r2SCAN on r2SCAN+rVV10 geometries predicts that a free-standing (100) slab of polar orthorhombic (Pca21) HfO₂ with 6 cation layers (c-axis polarization, 4 H₂O added to each side of the slab, in-plane cell area 25 Å²) (remark: the same calculation in r2SCAN+rVV10 missed its lab check; the bare film is only metastable) has a ΔE_ads per H₂O vs. the bare slab (exothermic if negative) of -1.066 eV.
r2SCAN+rVV10 predicts that a freestanding AlN thin film with (0001) orientation and 6 cation layers derived from the wurtzite structure (P63mc) (2×2 slab, 1 × (N³⁻ adsorbed on the +P side, N³⁻ vacancy on the −P side) per 33 Å²) (remark: not checked against measurements; unsure, as the film's gap is nearly or fully closed in r2SCAN+rVV10; the bare film is only metastable) has a per-pair energy of adding charges to the surfaces of the bare film (negative means energetically favourable) of -1.665 eV.
r2SCAN on r2SCAN+rVV10 geometries predicts that a free-standing (101) slab of polar orthorhombic (Pca21) Hf₀.₅Zr₀.₅O₂ with 8 cation layers (polar axis [001], Hf planes alternating with Zr planes, NH-for-O substitution at a coverage of 3 per 37 Å² on each surface) (remark: not checked against measurements; includes the effect of the field from its faces' net charge; the bare film is only metastable; it may have no barrier to the lower form; only metastable) has a reaction energy relative to the bare film per O replaced by NH, with NH₃ consumed and H₂O released (negative if favorable) of 0.968 eV.
one-shot HSE06 on r2SCAN+rVV10 orbitals and geometries gives a free-standing (010) slab of polar orthorhombic (Pca21) ZrO₂ with 6 cation layers (c-axis polarization, 3 H₂O added to each side of the slab, in-plane cell area 27 Å²) (remark: the same calculation in r2SCAN+rVV10 missed its lab check; the bare film is only metastable) a ΔE_ads per H₂O vs. the bare slab (exothermic if negative) of -1.155 eV.
PBEsol on r2SCAN+rVV10 geometries predicts that a freestanding ZnO thin film with (0001) orientation and 6 cation layers derived from the wurtzite structure (P63mc) ((2×2) surface cell, NH₂⁻ on the positive face and H⁺ on the negative face, 3 of each added per 36 Å²) (remark: not checked against measurements; the relaxation didn't fully converge; unsure, as the film's gap is nearly or fully closed in r2SCAN+rVV10; includes the effect of the field from its faces' net charge; the bare film is only metastable) has an adsorption energy ΔE_ads of NH₃ on the bare slab, normalized per pair of surface charges added (negative if stabilizing) of -1.102 eV.